CH$_3$CNHCH$_2$ adsorbed on the Co/Si-terminated CoSi$_2$(110) surface | r²SCAN+rVV10//rev-vdW-DF2 (remark: the same calculation in rev-vdW-DF2 missed its lab check) | reaction energy to form it from the gases CH$_4$, NH$_3$ and H$_2$: 2.54 eV
the aqueous oxidation of the Si-H bond of SiH(CH3)2-H (a cluster model of hydrogen-rich SiC or SiCO) by H2O2, 3 further explicit waters, etchant at 1 mol/L, an alternative to the lowest path found, multistep oxidation | LC-ωPBE-D3(BJ)/SMD//B3LYP-D4 (remark: this method missed its lab check) | overall free-energy barrier ΔG‡ (25 °C, largest climb from the reactants or any earlier minimum): 169.7 kJ mol⁻¹
wurtzite gallium nitride, (O$_\text{N}$ + v$_\text{N}$) complex, spin-polarized, total moment 1 μB at charge state +1 and 0 μB at charge state 0 | HSE (remark: such values missed their lab check) | 0 K emission peak width (FWHM) for capture of a VBM hole by the 0 charge state: 0.40 eV
a-InGaZnO$_4$ (6.9 OH/nm²), band of the bend of OH bonded to Ga and In (mixed with the Hf-O stretch of OH bonded to Hf and In; the lower in wavenumber of 2 such; one mode per cell) at the reacting site before the step O-H* + O-HfCl3* → (O)2HfCl2* + HCl (earlier: HfCl4 binds at O-H and loses Cl as HCl), simulation cell of 1.2 nm² | r²SCAN+rVV10 (remark: one small patch, and a learned potential made the glass) | participation of the named motion in the band: 39 %
cubic cadmium telluride, Na$_\text{Cd}$ defect | DD-RSH-CAM (remark: spin-orbit coupling matters here, and is left out; a lower state may be missing; a charge may not be stable; this method missed its lab check) | ε(+/−) − E$_v$: 0.11 eV | E$_c$ − ε(+/−): 1.86 eV
non-crystalline In–Ga–Zn oxide with [In]:[Ga]:[Zn] = 1:3:6, O atom (neighbours Zn at 1.97 Å (which has 4 O), Zn at 1.98 Å (3 O), Zn at 2.03 Å (4 O), In at 2.14 Å (3 O); 3.14 Å from the defect) at an O vacancy holding one H (charge 0; as H on metal; the missing O was bonded to 4 Zn; nearest metals Zn at 1.8 Å, Zn at 2.2 Å, Zn at 2.8 Å, Zn at 2.9 Å and In at 3.4 Å) | HSE06 on r²SCAN geometries (remark: not checked against measurements; a learned potential made the glass; it may ionize in a larger cell; this form is never the stable one in HSE06) | A$_{iso}$(¹⁷O): -133 MHz | principal ¹⁷O hyperfine coupling constant of smallest magnitude: -116 MHz | principal ¹⁷O hyperfine coupling constant of intermediate magnitude: -117 MHz | largest-magnitude ¹⁷O A-tensor principal component: -167 MHz
the reaction RuH2(PF3)4* → RuH(PF3)4* + H* on Ru(0001) precovered with 5.7 CO per nm², 1.59 nm² cell | rev-vdW-DF2 (remark: this method missed its lab check on clean surfaces' barriers; it may split as it lands) | activation energy (E$_a$) relative to the adsorbed reactant state: 0.15 eV
amorphous Si3N4 with 4.3 F and 4.3 NH per nm², band of the Si-F stretch of F bonded to Si (the higher in wavenumber of 2 such; one mode per cell), simulation cell of 1.2 nm² | r²SCAN+rVV10 (remark: such values missed their lab check in r2SCAN+rVV10; one small patch, and a learned potential made the glass) | wave number (harmonic): 937 cm^-1 | ν̃_harm with H replaced by ²H: 936 cm^-1
exchange reaction RhCl3(g) + SiH2Cl2(g) → RhHCl2(g) + SiHCl3(g) | PBE0-D3(BJ)//ωB97X-D3(BJ) (remark: not checked against measurements; DFT didn't confirm the whole path; a ground state's spin is unsure; part of the path wasn't followed, so the barrier may be higher) | enthalpy of the triplet-path transition state relative to the isolated reactants at 298 K: -51.6 kJ mol⁻¹
initially bare Rh(100), after adsorbing 7.0 H per nm², 1.15 nm² cell | r²SCAN+rVV10 (remark: from a provisional projection; its electronic state is in doubt) | initial mean ICOHP of intact Rh–Rh backbonds, surface Rh later bonded to 2 added H: -1.33 eV | mean ICOHP per intact Rh–Rh back bond in the modified surface, surface Rh carrying 2 added H: -1.18 eV
reaction SiH3N(CH3)2* → N(CH3)2* + SiH3* on Ni-terminated δ-Ni2Si(100) (axes b < a < c) precovered with 2.9 CH2CHCH2 per nm², A = 1.05 nm² | RPBE//rev-vdW-DF2 (remark: the barrier may be too high, as the path starts above the reactants' lowest state; the layer rearranges into a higher form than its reference, and a lower one may exist) | saddle-point energy with respect to the gaseous reactant: 1.65 eV | ΔE$_{TS}$ relative to the clean surface (gas-phase reference for both): 1.74 eV
beta-gallium(III) oxide (C2/m, #12), As$_\text{Ga}$ defect, charge +1, spin 1/2, on the Ga site with 4 O at a mean 1.84 Å, about Cs symmetry, nucleus: As with 4 O at 1.77 to 1.92 Å, part of the defect and with the most spin | r²SCAN on HSE06 geometries (remark: this charge is never the stable one; the isotropic part lacks core polarization; in a test radical the isotropic part was over 25% off the all-electron value) | isotropic hyperfine coupling to arsenic-75: 4558 MHz | axial hyperfine interaction parameter b for ⁷⁵As (where A∥ = a + 2b): 56.4 MHz
α-aluminum oxide (R-3c, #167), (C$_\text{O}$ + Cu$_\text{i}$) complex, charge +1, spin 1, about C1 symmetry, nucleus: C with 1 Cu at 1.89 Å and 4 Al at 1.97 to 2.11 Å, part of the defect and with the most spin | DD-PBE0 on HSE06 geometries | isotropic ¹³C hyperfine coupling constant: 29.5 MHz | dipolar ¹³C hyperfine coupling constant T (A∥ = a$_{iso}$ + 2T): 26.5 MHz | N↑ − N↓ in the atom's Voronoi cell: 0.912 electrons
CH$_3$N* → CH$_2$N* + H* step on Al-terminated D0₂₃-ZrAl$_3$(110) | RPBE//rev-vdW-DF2 (remark: not checked against measurements) | surface reaction energy ΔE, each adsorbate in its own cell: 0.33 eV
amorphous HfO$_2$ loaded with 0.8 nm⁻² HBr, starting from the bare surface, recoil ejection of OH from the surface, entire OH fragment knocked perpendicularly away from the surface, initially held by 2 O–Hf bonds with its O atom 1.17 Å lower than the highest atom, lateral cell area 1.19 nm², 0 K | r²SCAN molecular dynamics (remark: not checked against measurements; a learned potential made the glass) | estimated outward kinetic energy E$_k$ retained by OH after ejection by a recoil of 8.44 eV: 0.11 eV | estimated outward kinetic energy E$_k$ retained by OH after ejection by a recoil of 9.455 eV: 1.58 eV
Ga-Zn-O in the amorphous phase (Ga:Zn at. ratio 1:5), random O atom, no defects introduced | r²SCAN with half a core hole (remark: such values missed their lab check; a learned potential made the glass) | onset energy E$_{onset}$ of the O K absorption edge at 0.25 Mb (average of 56 site values, 1 eV broadening, calibrated against the measured ZnO peak): 532.18 eV | minimum O K-edge absorption onset over 56 sites (cross-section threshold 0.25 Mb, 1 eV broadening, calibrated to the measured ZnO peak): 531.26 eV | highest site-resolved O K-edge NEXAFS onset (56 sites, threshold of 0.25 Mb, spectra broadened by 1 eV and calibrated to the experimental peak of ZnO): 532.94 eV | standard deviation (1σ) of the O K-edge absorption onset over 56 sites: 0.34 eV | average O K-edge XAS onset for the 3 atoms with 2 Ga and 1 Zn nearest neighbors (σ$_{abs}$ = 0.25 Mb, 1 eV broadening, calibrated against the measured peak of ZnO): 532.59 eV | average O K-edge XAS onset for the 6 atoms with 1 Ga and 2 Zn nearest neighbors (σ$_{abs}$ = 0.25 Mb, 1 eV broadening, calibrated against the measured peak of ZnO): 532.16 eV
vapor-phase ligand metathesis of WO(C$_2$H$_5$)F$_3$ with Zn(C$_2$H$_5$)$_2$ giving WO(C$_2$H$_5$)$_2$F$_2$ and Zn(C$_2$H$_5$)F | transition-state theory with Eckart tunneling on ωB97M-V//ωB97X-D3(BJ) (remark: not checked against measurements; overstated, as the saddle lies below the reactants) | log10 per-collision reaction probability (HPL, 100 °C): -6.5 | log10 per-collision reaction probability (HPL, 200 °C): -6.6 | log10 per-collision reaction probability (HPL, 300 °C): -6.6 | log10 per-collision reaction probability (HPL, 400 °C): -6.7
In-Zn-O in the amorphous phase (In:Zn at. ratio 2:1), O atom (bonded to 2 In and 2 Zn; 3.72 Å from the defect) at an O vacancy (charge +2; the missing O was bonded to 2 In and 1 Zn; nearest metals Zn at 1.5 Å, In at 2.1 Å, Zn at 2.7 Å, In at 2.9 Å and Zn at 3.1 Å) | LAK on r²SCAN geometries (remark: such values missed their lab check; a learned potential made the glass) | ¹⁷O quadrupole coupling C_Q (eQV_zz/h): 2.48 MHz
the reaction Si2H6* → 2 SiH3* on Si-terminated tetragonal WSi2(112) precovered with 4.0 N(CH3)2 per nm², 1.24 nm² cell | RPBE//rev-vdW-DF2 (remark: DFT didn't follow the whole path; the reactant is unbound in this method, so this means little) | activation energy (E$_a$) relative to the adsorbed reactant state: 2.33 eV
surface dissociation step CH$_3$F* + * → CH$_3$* + F* on Hf/N-terminated HfN(100) | harmonic transition-state theory on RPBE//rev-vdW-DF2 (remark: a structure isn't fully relaxed) | log10 k$_{fwd}$ (s⁻¹) at 200 °C: 10.8 | log10 k$_{fwd}$ (s⁻¹) at 300 °C: 11.3 | log10 k$_{fwd}$ (s⁻¹) at 400 °C: 11.6 | log10 k$_b$ (s⁻¹ per site, unit coverages) at 300 °C: -18.8 | log10 of the reactive uptake coefficient per gas-surface collision at T = 300 °C: -4.0
clean silicon (111)-2×2 with adatoms, band of the Si-Si stretch of SiH2 bonded to two Si (mixed with the Si-Si stretch of SiH3 bonded to Si; one mode per cell) at the reacting site after the step Si2H6(g) → Si2H5* + H* (at an adatom and the nearest rest atom (bare Si and bare Si)), simulation cell of 1.5 nm² | rev-vdW-DF2 (remark: not checked against measurements; the product may have lower forms) | infrared intensity per cell for polarization perpendicular to the surface: 0.1 km/mol
AlN(0001) surface with hydrogen adatoms, reaction GaCl(g) + H* → GaHCl* (insertion in a surface bond) at a surface Al atom, 0.75 ML H coverage, 1.00 nm² surface cell | transition-state theory on r²SCAN+rVV10 (remark: not checked against measurements; a lower path may exist; other bonds change too) | decadic logarithm of the rate per available site in 1/s, from the gas phase over the barrier, at 1 Torr and 1100 °C: 2.0 | decadic logarithm of the rate per available site in 1/s, from the gas phase over the barrier, at 1 Torr and 1350 °C: 2.0 | decadic logarithm of the rate per available site in 1/s, from the gas phase over the barrier, at 1 Torr and 1600 °C: 2.1
bare (0001)-oriented cobalt surface, Ru atom (bonded to 8 C, and to 3 Co of the surface) of intact adsorbed (benzene)(1,3-cyclohexadiene)ruthenium, adsorption density 1.19 nm⁻² | r²SCAN+rVV10 (remark: partly dissociated, with a bond stretched by over 18%) | smallest bonded Ru–C distance: 2.15 Å | maximum Ru–C bond length: 2.44 Å | shortest Ru–Co_surf bond distance: 2.74 Å | longest Ru–Co(surf) bond length: 2.88 Å | perpendicular height above the outermost heavy atom of the adsorbate-free substrate: 2.5 Å
gaseous benzenethiol (PhSH), S atom (bonded to H and C), isolated gas-phase molecule | all-electron r²SCAN ΔSCF on r²SCAN+rVV10 geometries | S 2p3/2 chemical shift referenced to the sulfur atom bonded to 2 H in the free H$_2$S molecule: -0.79 eV
4H-silicon carbide, (B$_\text{Si}$ + Sc$_\text{Si}$) complex, 4H polytype, charge -1, spin 1/2, on the hexagonal site of Si and the quasi-cubic site of Si, about Cs symmetry, nucleus: Sc with 5 C at 2.09 to 2.81 Å, part of the defect, 2.15 Å from the atom with the most spin | HSE (remark: not checked against measurements) | ⁴⁵Sc quadrupolar coupling constant C$_Q$: 14.6 MHz | η$_{EFG}$: 0.55
α-cristobalite SiO2(101) with 4.9 single silanols per nm², band of the bend of OH bonded to Si (the highest in wavenumber of 3 such; one mode per cell) at the reacting site after the step O-Ru(C5H5)(CO)2* + H2O → O-Ru(OH)(CO)2* + CpH (earlier: RuCpEt(CO)2 binds at O-H and loses Et as C2H6), 1.6 nm² cell | rev-vdW-DF2 (remark: such values missed their lab check in r2SCAN+rVV10; the product may have lower forms) | wave number (harmonic): 1228 cm^-1
non-crystalline In–Ga–Zn oxide with [In]:[Ga]:[Zn] = 1:4:1, O atom (bonded to 3 In; 2.72 Å from the defect) at an O vacancy holding one H (charge -1; as H on metal; the missing O was bonded to 3 Ga; nearest metals Ga at 1.7 Å, Ga at 1.7 Å, Ga at 1.7 Å, Ga at 3.5 Å and Ga at 3.7 Å) | LAK on r²SCAN geometries (remark: such values missed their lab check; a learned potential made the glass; metals trap two of the electrons, and in HSE06 such forms are almost never as stable as charge +1) | ¹⁷O quadrupole coupling C_Q (eQV_zz/h): 5.48 MHz
initially clean W(110) after adsorption of 14.2 N atoms per nm², reaction NH3(g) → N(surface) + 3/2 H2(g), cell area 0.85 nm² | rev-vdW-DF2//r²SCAN+rVV10 (remark: r2SCAN+rVV10 missed its lab check; a rebuilt layer, which a real surface needn't reach) | mean ΔE$_{rxn}$ from zero up to this coverage: -0.58 eV
reaction Si3H8* → SiH3SiH2* + SiH3* on Ru/Si-terminated CsCl-type RuSi(110) precovered with 3.1 PF3 per nm², A = 0.97 nm² | harmonic transition-state theory on r²SCAN+rVV10//rev-vdW-DF2 (remark: the same calculation in rev-vdW-DF2 missed its lab check on clean surfaces' barriers; an adsorbate has partly split; the saddle has no imaginary mode on a rigid slab; the barrier may be too low, as DFT didn't follow the whole path) | log10 k$_b$ (s⁻¹ per site, unit coverages) at 300 °C: -5.9
interstitial hydrogen in amorphous indium germanium oxide (In:Ge = 5:1), 155-atom model no. 1, E$_F$ = E$_{CBM}$, chemical potential from ½H$_2$ | DD-PBE0 (remark: a learned potential made the glass; not checked against measurements) | defect formation energy at the lowest-energy site, q = +1: -0.75 eV | lowest formation energy over sites at charge -1, considering only hydride configurations at -1: 0.92 eV | formation energy E$_f$ at the most favorable site for OH with two neighboring trapped electrons at charge -1: 0.08 eV
amorphous In-Ga oxide (In:Ga = 1:1), O atom (bonded to 1 In and 2 Ga; 3.49 Å from the defect) at interstitial H (charge -1; as a hydroxyl; nearest metals Ga at 2.3 Å, Ga at 2.6 Å, In at 2.6 Å, Ga at 2.7 Å and In at 2.7 Å) | HSE06 on r²SCAN geometries (remark: such values missed their lab check; a learned potential made the glass; metals trap two of the electrons, and in HSE06 such forms are almost never as stable as charge +1; includes a lasting rearrangement of the glass) | ¹⁷O quadrupole coupling C_Q (eQV_zz/h): 4.35 MHz
bare In0.5Ga0.5As(110), surface In atom (bonded to 3 As, and to I of the adsorbate; 0.3 Å below the adsorbate-free surface's top heavy atom) beside reacted SiH2I2 (split into H2ISi (on As) and I (on In)), coverage 0.69 per nm² | PBEsol ΔSCF on r²SCAN+rVV10 geometries (remark: its lab check passed, but had no case like this; the alloy is an ordered stand-in; other products may be lower) | In 3d5/2 CLS relative to the substrate component: 0.20 eV